Computed values

Task: estimate the hybrid DFT (HSE06) result for Y on In's site in zinc-blende InAs (F-43m) (neutral).
Answer: Y-As bond length (4 nearest As atoms) 2.76 Å and stretching force constant between yttrium and each of its 4 nearest arsenic atoms 5.9 eV/Å²